Formula & Space group & Method & Remark & Result & observed \\
\hline
SrCdGe2O6 & #12 & r²SCAN & - & formation energy -1.95 eV atom⁻¹ & - \\
BeB2CN4 & #8 & r2SCAN+rVV10 & - & theoretical density 2.32 g/cm3; formation energy with respect to competing phases 78 meV/atom; cohesive energy of the solid 6.36 eV atom⁻¹ & - \\
AgBiHgBr6 & #146 & r2SCAN+rVV10 & - & theoretical density 6.07 g/cm3; formation energy with respect to competing phases 6 meV/atom; cohesive energy of the solid 2.34 eV atom⁻¹ & - \\
Zr2Nb3Al & #194 & r²SCAN & the magnetic order is undecided & maximum local magnetic moment 0.12 μB; magnetic polarization J 0.05 T; magnitude of the spin polarization at the Fermi level 6 %; FM stabilisation energy against the most favourable competing order 1 meV per magnetic atom & - \\
K2PtAs2 & #63 & r2SCAN+rVV10 & - & atomic volume 26.6 Å^3/atom & - \\
ZnC2PH6Cl & #36 & G0W0@r2SCAN & - & computed difference between the direct and fundamental G0W0 band gaps without excitonic effects 0.09 eV & - \\
Ir2S3 & #60 & r²SCAN & - & formation energy -0.51 eV atom⁻¹ & formation enthalpy = -56 kcal/mol (298 K) \\
ScAgAu3 & #8 & r²SCAN & - & electron-phonon resistivity at 300 K 11.2 μΩ·cm & - \\
ThRuSi2 & #63 & r²SCAN & - & formation energy -0.81 eV atom⁻¹ & - \\
Hf2NbHS6 & #160 & r2SCAN+D4, averaged at 300 K & - & average hole effective mass 0.50 mₑ & - \\
TlCaSbTe3 & #12 & r2SCAN, on the structure from rev-vdW-DF2, of the electrons alone & - & refractive index n (r2SCAN) 4.399; optical birefringence from the r2SCAN functional 0.990 & - \\
Ba2Cu2HfSe5 & C2/m & r2SCAN, of the electrons alone, at long wavelengths & - & birefringence magnitude 0.409; optical index n 2.931 & - \\